Computed values

Task: estimate the r2SCAN+rVV10 result for Sr2AgAu3Sb4 in P-4m2.
Answer: electrons per atom (filled shells, Ag 4d) 9.9, band centre from the Fermi level (filled shells, Ag 4d) -5.16 eV, electrons per atom (filled shells, Au 5d) 9.7, band centre from the Fermi level (filled shells, Au 5d) -5.13 eV, electrons per atom (filled shells, Sb 5s) 1.8 and band centre from the Fermi level (filled shells, Sb 5s) -9.67 eV

Task: estimate the DFT-r2SCAN result for Y<sub>2</sub>Pt<sub>3</sub>AgAl<sub>4</sub> in P-4m2.
Answer: resistivity times mean free path along worst axis 28.2 ×10⁻¹⁶ Ω m²

Task: estimate the DFT-r2SCAN result for Sc<sub>2</sub>Co<sub>3</sub>Ru in R-3m.
Answer: interband ε2 (3 eV) 15 and interband ε2 (5 eV) 8.2

Q: What does r2SCAN+rVV10 give for ZrI2 in Pmn21?
A: The electron effective mass is 1.10 m_e.